MS0 run on BrI2PZn3 [Pm], point defect Ge_P, sublattice concentration 1/4 finished: total spin moment per cell = 0.989 μB, maximum spin magnetic moment on a single atom = 0.206 μB
HSE06 run on Ag2BaS4V (010) surface [I222], film 7.0 angstroms in thickness finished: maximum spin magnetic moment on a single atom = 0.984 μB
r²SCAN run on Pb4Sn2Se3Te3 [P1], neutral Sn-on-Se antisite (site 1 of 3), 24-atom cell, from the pure elements (remark: doubtful: it includes the strain energy of another functional's geometry) finished: formation energy E_f = 2.46 eV
PBEsol run on half-Heusler CoSnTa finished: directionally averaged hole effective mass (harmonic mean) = 1.218 m_e, Voigt–Reuss–Hill shear modulus = 92.79 GPa, Young's modulus E in the Hill approximation = 237.9 GPa, c11 = 333.0 GPa, c12 = 106.6 GPa